Computed values

At the r2SCAN meta-GGA level, a Ga atom (bonded to 4 O; 3.76 Å from the defect) at an O vacancy holding one H (charge +1; as H on metal; the missing O was bonded to 1 Ga and 3 Zn; nearest metals Ga at 1.8 Å, Zn at 2.1 Å, Zn at 2.6 Å, Zn at 2.8 Å and Ga at 3.2 Å) in amorphous Ga-Zn oxide (Ga:Zn = 1:5) (remark: such values missed their lab check; a learned potential made the glass; the sign means little, as η is near 1) shows a nuclear quadrupole coupling constant C_Q of ⁷¹Ga of 9.1 MHz and an asymmetry ηQ of the quadrupole coupling tensor of 0.92.
At the HSE06 ΔSCF on r2SCAN+rVV10 geometries level, a surface Al atom (bonded to 4 O, and to Cl of the adsorbate; 1.0 Å below the adsorbate-free surface's top heavy atom) beside reacted ZrCl4 (split into Cl3Zr (on Al and O) and Cl (on Al)) on bare amorphous Al2O3 (coverage 0.90 per nm²) (remark: its lab check passed, but had no case like this; one small patch, and a learned potential made the glass; other products may be lower) shows an aluminum 2p3/2 core-electron binding energy shift (ΔCEBE) from the same level in the substrate of 0.35 eV.
According to LAK on r2SCAN geometries, Si-doped InSb (F-43m, 4.5×10²⁰ cm⁻³, 3.12% of Sb sites substituted) (neutral dopants in a periodic supercell, lattice constants fixed at the undoped r2SCAN+rVV10 values, without SOC) (remark: not checked against measurements) has a ΔE_VBM (doped minus undoped, host cores aligned) of 0.044 eV, a VBM spectral weight of 99 %, a Si share of the VB edge of 1.5 %, an EC(doped) − EC(undoped) with the host cores aligned of 0.044 eV, a spectral weight retained by the conduction band edge of 100 % and a Si-projected weight of the conduction-band edge of 1.2 %.
According to HISS, N_O-H complex near the a-Al2O3/a-InGa3Zn2O8 interface (6.3 angstroms inside the InGa3Zn2O8 (amorphous) from interface 1) (remark: one site in one model; includes a wider rearrangement of the stack; an unsure charge correction; the passivant doesn't stay bonded at the defect; not checked against measurements) has a binding energy with respect to atomic H (positive = exothermic binding), q = +5 → +5 of 4.31 eV, a binding energy with respect to atomic H (positive = exothermic binding), q = +4 → +4 of 3.23 eV, a binding energy Eb referenced to an isolated H atom, positive for a bound state, for the Fermi level at the valence band maximum of amorphous InGa3Zn2O8 of 6.41 eV and an Eb(H) at EF = midgap of a-InGa3Zn2O8 (vs. free H atom, Eb > 0 means bound) of 4.50 eV.
According to r2SCAN+rVV10, Ca and Hf co-doped wurtzite Al0.67Sc0.33N (4.17% and 4.17% of cation sites, respectively) (fully relaxed, one Al28Sc16Hf2Ca2N48 SQS, uniform switching through the layered hexagonal (P6_3/mmc) structure) (remark: this method missed its lab check; real films switch at far lower fields) has an intrinsic switching field from the maximum slope of the energy path, forward of 10.2 MV/cm and a backward-switching intrinsic Ec, from the steepest gradient of the energy–polarization path of 8.9 MV/cm.
At the PBEsol on HSE06 geometries level, the W–vacancy complex (W_In–V_In) in InGaZnO4 [P2/m] (row-wise Ga–Zn order, spin-1/2 centre of charge -1, on the In site with 6 In–O bonds averaging 2.19 Å and the In site with 6 In–O bonds averaging 2.19 Å, symmetry close to C1) (remark: sensitive to the k-mesh) shows a total spin population on the Ga atoms of 0.01 electrons, a total spin population on the In atoms of 0.07 electrons, a total spin population on the O atoms of 0.26 electrons, a total spin population on the W atoms of 0.64 electrons and a total spin population on the Zn atoms of 0.01 electrons.
At the PBE0-D3(BJ)//ωB97X-D3(BJ) level, the gas-phase dissociative ionization e⁻ + BCl2(SMe) → BCl2 + SMe⁺ (rearranged) + 2 e⁻ (remark: not checked against measurements) shows a reaction threshold energy from thermochemistry at 0 K of 12.35 eV.
According to RPBE, an ordered alloy with Bi on 1 of 16 Cu sites in Cu [Fm-3m] (neutral Cu15Bi cell of symmetry Im-3m, in tension along [110], other stresses relaxed) has a true axial stress σt under 8.8% tensile strain of 2.76 GPa and a true axial stress σt under 10% tensile strain of 2.32 GPa.
At the LAK on r2SCAN geometries level, an O atom (bonded to 2 Ga and 1 Zn; 2.52 Å from the defect) at interstitial H (charge -1; as a hydroxyl; nearest metals Zn at 2.3 Å, Zn at 2.4 Å, Zn at 2.6 Å, Ga at 2.8 Å and Ga at 3.5 Å) in amorphous mixed oxide of indium, gallium and zinc in the atomic proportions 1:2:1 (remark: such values missed their lab check; a learned potential made the glass; metals trap two of the electrons, and in HSE06 such forms are almost never as stable as charge +1; includes a lasting rearrangement of the glass) shows an electric quadrupole coupling constant C_Q of the O-17 nucleus of 4.04 MHz.
At the HSE06 hybrid DFT level, a Si atom (bonded to 3 O at 1.60 to 1.66 Å and 1 N at 1.78 Å; 2.4 Å from the defect's centre; 1.1 Å into the amorphous SiO2 from the interface at the N face (000-1) of GaN) at an O vacancy (charge +2; 1.3 Å into the amorphous SiO2 from the interface at the N face (000-1) of GaN) in a stack of GaN capped with SiO2 on its polar surfaces (remark: one small model of the interface; includes a wider rearrangement of the stack) shows a ground-state intrinsic atomic orbital (IAO) charge on the silicon atom of 1.73 e.
At the r2SCAN meta-GGA level, an O atom (bonded to 2 In and 1 Zn; to 3 In and 1 Zn without the defect; 3.26 Å from the defect) at an O vacancy (charge 0; the missing O was bonded to 2 In and 2 Zn; nearest metals In at 1.7 Å, Zn at 2.1 Å, Zn at 2.4 Å, In at 2.6 Å and Zn at 3.2 Å) in amorphous In-Zn oxide (In:Zn = 1:2) (remark: such values missed their lab check; a learned potential made the glass; it may ionize in a larger cell; the sign means little, as η is near 1) shows an electric quadrupole coupling constant C_Q of the O-17 nucleus of -1.80 MHz and an asymmetry ηQ of the quadrupole coupling tensor of 0.98.
According to optB88-vdW//rev-vdW-DF2, atomic F adsorbed on Si-terminated MnP-type RhSi(011) (axes b < a < c) precovered with 10.1 F per nm² (1.58 nm² cell) (remark: the same calculation in rev-vdW-DF2 missed its lab check on clean surfaces; the surface itself rearranges; the layer has a lower arrangement that the search missed; may include a further rebuilding of the surface) has an adsorption energy ΔE_ads (exothermic negative) of -5.08 eV.